Calculated properties

Calculations on the bond-breaking step MoO2Br2* → MoOBr2* + oxygen adatom on molybdenum (110) with a preadsorbed NH density of 7.1 nm⁻² (1.12 nm² cell) with harmonic transition-state theory on r2SCAN+rVV10//rev-vdW-DF2 (remark: the same calculation in rev-vdW-DF2 missed its lab check on clean surfaces' barriers; the layer has a lower arrangement that the search missed; the layer rearranges into a higher form than its reference, and a lower one may exist; the search may have missed a lower arrangement of the layer; may be too fast, as any rise to the separated fragments isn't counted) yield a common logarithm of the reaction probability per surface collision from the gas phase at 300 °C, layer blocking not included of 0.0. With r²SCAN, we obtain for an In atom (bonded to 5 O and 1 H; to 6 O without the defect; 1.95 Å from the defect) at an O vacancy holding one H (charge -1; as H on metal; the missing O was bonded to 2 In and 1 Zn; nearest metals In at 2.0 Å, In at 2.1 Å, Zn at 2.7 Å, Zn at 3.5 Å and In at 3.6 Å) in low-density amorphous structure of InGaZnO4 at 5.53 grams per cubic centimetre (remark: such values missed their lab check, which had only other elements; a learned potential made the glass; it may ionize in a larger cell; metals trap two of the electrons, and in HSE06 such forms are almost never as stable as charge +1) a C_Q(¹¹⁵In) of 249 MHz and an electric field gradient asymmetry parameter of 0.50.